First-principles data

[rev-vdW-DF2 on r²SCAN+rVV10 geometries] lone Ta atom on a substrate-free pristine 1H-WSe2 single layer (remark: the same calculation in r2SCAN+rVV10 missed its lab check; the highest hop lies on one face, not in the crossing): penetration transition-state energy vs. free atom = -1.52 eV
[RPBE on r²SCAN+rVV10 geometries] one niobium atom on an unsupported 1T-phase HfSe2 monolayer with one selenium vacancy on the upper side (remark: the same calculation in r2SCAN+rVV10 missed its lab check; may not be converged): penetration transition-state energy vs. free atom = -2.35 eV